First-principles data

We ran r2SCAN+SOC on Ta6V7 (No. 166) and found that its N(E) within ~0.4 eV of EF is 0.930 states/eV per atom. We ran revTPSS on the (10-10) surface plane of CaMg2S3 (No. 164) (d_slab = 9.8 Å) and found that its E_vac − E_VBM is 4.3 eV. As measured, bulk GeO2 (rutile, P42/mnm) has a band gap of 4.68 eV. We ran HISS on the (0 0 1) surface plane of monoclinic GeO2 (d_slab = 9.6 Å) and found that its calculated VBM–CBM gap is 5.1 eV. We ran r2SCAN on Al_Ni⁰ in Al6CuNi2Pt3 (No. 65) (supercell of 24 atoms) (remark: doubtful: a label or description may not fit the structure that was computed) and found that its mean radial shift ⟨Δr⟩ of the defect's first neighbours (negative if inward) is 0.052 Å. We ran PBEsol on Sn_Sb in Sb2Sc3Te (No. 12) (1/10 substitution) and found that its substitution energy E_sub is 0.7 eV. We ran MVS on the (100) surface of TaNiSi (Pnma) (6.2 Å film) and found that its N(E) within ~0.2 eV of EF is 0.873 states/eV per atom. When the (1 1 0) surface plane of Co3Fe5NiPt (No. 99) (d_slab = 5.8 Å) is calculated with r2SCAN, the ⟨dNN⟩ is 2.424 Å, the film thickness measured between the outermost atomic centers is 4.256 Å and the shortest interatomic contact is 2.325 Å. When Hf5N8Sc3 (No. 166) is calculated with SevenNet-0 (machine-learned potential), the ΔEf is -1.9 eV atom⁻¹. We ran r2SCAN on a (111)-oriented slab of CLa6Sb2 (roughly 12 angstroms thick, using the ordered phase's crystallographic axes, outermost lanthanum atoms replaced by gadolinium) and found that its E_vac − EF is 3.4 eV. When Se_P in Ba5Bi2P (No. 2) (1/4 substitution) is calculated with PBEsol, the N(E) within ~0.4 eV of EF is 0.674 states/eV per atom. When Ga substituting for Si in Si4Sn3Ge (P-43m) (6.25% Ga) is calculated with r2SCAN, the N(E) within ~0.4 eV of EF is 0.157 states/eV per atom. When the (0 0 1) surface plane of BaGe4Pd4 (No. 87) (d_slab = 7.2 Å) is calculated with WC, the E_vac − EF is 4.1 eV.